First-principles data

When Y$_{5}$Bi$_{2}$Sb$_{2}$ in Cmce, No. 64 is calculated with r2SCAN+rVV10, the states at the Fermi level per eV per atom of its element (Y 4d) is 0.80, the states at the Fermi level per eV per atom of its element (Bi 6s) is 0.008, the states at the Fermi level per eV per atom of its element (Bi 6p) is 0.066, the states at the Fermi level per eV per atom of its element (Sb 5s) is 0.007 and the states at the Fermi level per eV per atom of its element (Sb 5p) is 0.082.

We ran r2SCAN on LaNiRhZn in R3m, No. 160 and found that its states at the Fermi level per eV per atom of its element (La 5d) is 0.73, its states at the Fermi level per eV per atom of its element (La 4f) is 0.049, its states at the Fermi level per eV per atom of its element (Ni 3d) is 0.52, its states at the Fermi level per eV per atom of its element (Rh 4d) is 0.51 and its states at the Fermi level per eV per atom of its element (Zn 3d) is 0.018.

When Hg$_{3}$Tl$_{6}$Se$_{2}$S in C2/m, No. 12 is calculated with r2SCAN+rVV10, the states at the Fermi level per eV per atom of its element (Hg 5d) is 0.00, the states at the Fermi level per eV per atom of its element (Tl 6s) is 0.013, the states at the Fermi level per eV per atom of its element (Tl 6p) is 0.048, the states at the Fermi level per eV per atom of its element (Se 4p) is 0.020 and the states at the Fermi level per eV per atom of its element (S 3p) is 0.023.

We ran r2SCAN on Ba$_{3}$In$_{11}$ in Immm, No. 71 and found that its states at the Fermi level per eV per atom of its element (Ba 5d) is 0.44, its states at the Fermi level per eV per atom of its element (In 5s) is 0.087 and its states at the Fermi level per eV per atom of its element (In 5p) is 0.30.

When PdLaBa2O6 in #225 is calculated with r2SCAN, the states at the Fermi level per eV per atom of its element (Ba 5d) is 0.095, the states at the Fermi level per eV per atom of its element (La 5d) is 0.039, the states at the Fermi level per eV per atom of its element (La 4f) is 0.047, the states at the Fermi level per eV per atom of its element (Pd 4d) is 1.65 and the states at the Fermi level per eV per atom of its element (O 2p) is 0.57.

When RhIrTaO6 in P42nm is calculated with r2SCAN, the states at the Fermi level per eV per atom of its element (Rh 4d) is 0.081, the states at the Fermi level per eV per atom of its element (Ir 5d) is 0.10, the states at the Fermi level per eV per atom of its element (Ta 5d) is 0.010 and the states at the Fermi level per eV per atom of its element (O 2p) is 0.023.

We ran r2SCAN on CuGaAl$_{2}$ in P4/mmm, No. 123 and found that its states at the Fermi level per eV per atom of its element (Cu 3d) is 0.073, its states at the Fermi level per eV per atom of its element (Ga 4s) is 0.10, its states at the Fermi level per eV per atom of its element (Ga 4p) is 0.20 and its states at the Fermi level per eV per atom of its element (Al 3p) is 0.25.

We ran r2SCAN on Mg3Pt12Ga in P4/mmm and found that its states at the Fermi level per eV per atom of its element (Pt 5d) is 0.87, its states at the Fermi level per eV per atom of its element (Ga 4s) is 0.15 and its states at the Fermi level per eV per atom of its element (Ga 4p) is 0.13.

We ran r2SCAN on Pd$_{8}$Sb$_{2}$Se in C2/m, No. 12 and found that its states at the Fermi level per eV per atom of its element (Pd 4d) is 0.27, its states at the Fermi level per eV per atom of its element (Sb 5s) is 0.083, its states at the Fermi level per eV per atom of its element (Sb 5p) is 0.37 and its states at the Fermi level per eV per atom of its element (Se 4p) is 0.47.

When Mn$_{3}$ZnC in Pm$\bar{3}$m, No. 221 is calculated with r2SCAN, the states at the Fermi level per eV per atom of its element (Mn 3d) is 0.44, the states at the Fermi level per eV per atom of its element (Zn 3d) is 0.011 and the states at the Fermi level per eV per atom of its element (C 2p) is 0.23.

When Ti$_{2}$CrSi$_{6}$ in C222, No. 21 is calculated with r2SCAN, the states at the Fermi level per eV per atom of its element (Ti 3d) is 0.65, the states at the Fermi level per eV per atom of its element (Cr 3d) is 0.97 and the states at the Fermi level per eV per atom of its element (Si 3p) is 0.082.

We ran r2SCAN on Ca2GaSn2 in C2/m and found that its states at the Fermi level per eV per atom of its element (Ca 3d) is 0.30, its states at the Fermi level per eV per atom of its element (Ga 4s) is 0.095, its states at the Fermi level per eV per atom of its element (Ga 4p) is 0.21, its states at the Fermi level per eV per atom of its element (Sn 5s) is 0.041 and its states at the Fermi level per eV per atom of its element (Sn 5p) is 0.32.

When Mg$_{2}$Ir$_{2}$Ga in P4/mbm, No. 127 is calculated with r2SCAN, the states at the Fermi level per eV per atom of its element (Ir 5d) is 0.18, the states at the Fermi level per eV per atom of its element (Ga 4s) is 0.003 and the states at the Fermi level per eV per atom of its element (Ga 4p) is 0.17.

We ran r2SCAN on BaZnSi$_{2}$ in Pnma, No. 62 and found that its states at the Fermi level per eV per atom of its element (Ba 5d) is 0.17, its states at the Fermi level per eV per atom of its element (Zn 3d) is 0.005 and its states at the Fermi level per eV per atom of its element (Si 3p) is 0.14.

When TiFe in Pm-3m is calculated with r2SCAN, the states at the Fermi level per eV per atom of its element (Ti 3d) is 0.18 and the states at the Fermi level per eV per atom of its element (Fe 3d) is 0.11.

We ran r2SCAN on IrO$_{3}$ in P6$_{3}$22, No. 182 and found that its states at the Fermi level per eV per atom of its element (Ir 5d) is 1.03 and its states at the Fermi level per eV per atom of its element (O 2p) is 0.48.

We ran r2SCAN on Sr$_{2}$Ag$_{3}$InAl$_{4}$ in P$\bar{4}$m2, No. 115 and found that its states at the Fermi level per eV per atom of its element (Sr 4d) is 0.53, its states at the Fermi level per eV per atom of its element (Ag 4d) is 0.067, its states at the Fermi level per eV per atom of its element (In 5s) is 0.023, its states at the Fermi level per eV per atom of its element (In 5p) is 0.28 and its states at the Fermi level per eV per atom of its element (Al 3p) is 0.54.

We ran r2SCAN on Hf$_{3}$Zr$_{3}$FeTe$_{2}$ in P$\bar{6}$2m, No. 189 and found that its states at the Fermi level per eV per atom of its element (Hf 5d) is 0.65, its states at the Fermi level per eV per atom of its element (Zr 4d) is 0.72, its states at the Fermi level per eV per atom of its element (Fe 3d) is 0.56, its states at the Fermi level per eV per atom of its element (Te 5s) is 0.009 and its states at the Fermi level per eV per atom of its element (Te 5p) is 0.038.

We ran r2SCAN+rVV10 on Y$_{4}$CP in C2/c, No. 15 and found that its states at the Fermi level per eV per atom of its element (Y 4d) is 0.71, its states at the Fermi level per eV per atom of its element (C 2p) is 0.073 and its states at the Fermi level per eV per atom of its element (P 3p) is 0.044.

When Pd7Cu4Ga in P-3m1 is calculated with r2SCAN, the states at the Fermi level per eV per atom of its element (Pd 4d) is 0.34, the states at the Fermi level per eV per atom of its element (Cu 3d) is 0.13, the states at the Fermi level per eV per atom of its element (Ga 4s) is 0.092 and the states at the Fermi level per eV per atom of its element (Ga 4p) is 0.28.

We ran r2SCAN on Sc2SbP in P63/mmc and found that its states at the Fermi level per eV per atom of its element (Sc 3d) is 0.32, its states at the Fermi level per eV per atom of its element (Sb 5s) is 0.001, its states at the Fermi level per eV per atom of its element (Sb 5p) is 0.19 and its states at the Fermi level per eV per atom of its element (P 3p) is 0.050.

We ran r2SCAN on Zr$_{3}$BN in Cmcm, No. 63 and found that its states at the Fermi level per eV per atom of its element (Zr 4d) is 0.71, its states at the Fermi level per eV per atom of its element (B 2p) is 0.27 and its states at the Fermi level per eV per atom of its element (N 2p) is 0.055.

We ran r2SCAN on WMnRh6 in P4/mmm and found that its states at the Fermi level per eV per atom of its element (W 5d) is 0.40, its states at the Fermi level per eV per atom of its element (Mn 3d) is 0.37 and its states at the Fermi level per eV per atom of its element (Rh 4d) is 0.65.

We ran r2SCAN on SrZn$_{2}$InSn in I4mm, No. 107 and found that its states at the Fermi level per eV per atom of its element (Sr 4d) is 0.24, its states at the Fermi level per eV per atom of its element (Zn 3d) is 0.007, its states at the Fermi level per eV per atom of its element (In 5s) is 0.026, its states at the Fermi level per eV per atom of its element (In 5p) is 0.35, its states at the Fermi level per eV per atom of its element (Sn 5s) is 0.020 and its states at the Fermi level per eV per atom of its element (Sn 5p) is 0.24.

We ran r2SCAN on CaZrPt2 in P4/mmm and found that its states at the Fermi level per eV per atom of its element (Ca 3d) is 0.38, its states at the Fermi level per eV per atom of its element (Zr 4d) is 0.83 and its states at the Fermi level per eV per atom of its element (Pt 5d) is 0.22.

When WCrB$_{2}$ in Amm2, No. 38 is calculated with r2SCAN, the states at the Fermi level per eV per atom of its element (W 5d) is 0.64, the states at the Fermi level per eV per atom of its element (Cr 3d) is 1.22 and the states at the Fermi level per eV per atom of its element (B 2p) is 0.090.

When PdPt$_{3}$Zn$_{7}$ in Cmcm, No. 63 is calculated with r2SCAN, the states at the Fermi level per eV per atom of its element (Pd 4d) is 0.15, the states at the Fermi level per eV per atom of its element (Pt 5d) is 0.17 and the states at the Fermi level per eV per atom of its element (Zn 3d) is 0.007.

When TiPd3Au in P-1 is calculated with r2SCAN, the states at the Fermi level per eV per atom of its element (Ti 3d) is 1.03, the states at the Fermi level per eV per atom of its element (Pd 4d) is 0.20 and the states at the Fermi level per eV per atom of its element (Au 5d) is 0.079.

We ran r2SCAN on Y$_{5}$ZrIn$_{6}$ in C2/m, No. 12 and found that its states at the Fermi level per eV per atom of its element (Y 4d) is 0.69, its states at the Fermi level per eV per atom of its element (Zr 4d) is 0.85, its states at the Fermi level per eV per atom of its element (In 5s) is 0.036 and its states at the Fermi level per eV per atom of its element (In 5p) is 0.23.

We ran r2SCAN on Sc$_{2}$ZrNi$_{2}$ in P4/mbm, No. 127 and found that its states at the Fermi level per eV per atom of its element (Sc 3d) is 0.79, its states at the Fermi level per eV per atom of its element (Zr 4d) is 0.94 and its states at the Fermi level per eV per atom of its element (Ni 3d) is 0.44.

We ran r2SCAN on Sr$_{3}$Mg$_{4}$Ag$_{4}$ in Immm, No. 71 and found that its states at the Fermi level per eV per atom of its element (Sr 4d) is 0.73 and its states at the Fermi level per eV per atom of its element (Ag 4d) is 0.026.

When Ba$_{2}$Pd$_{3}$AuSn$_{4}$ in P$\bar{4}$m2, No. 115 is calculated with r2SCAN, the states at the Fermi level per eV per atom of its element (Ba 5d) is 0.55, the states at the Fermi level per eV per atom of its element (Pd 4d) is 0.25, the states at the Fermi level per eV per atom of its element (Au 5d) is 0.12, the states at the Fermi level per eV per atom of its element (Sn 5s) is 0.047 and the states at the Fermi level per eV per atom of its element (Sn 5p) is 0.61.